Computed values

We ran r²SCAN on the sodium erbium molybdenum oxide Na5ErMo4O16 in I41/a, no. 88 (at 300 K) and found that its median free path (heat carriers) is 19 nm, its median speed (heat carriers) is 2.3 km/s and its median lifetime (heat carriers) is 8.0 ps.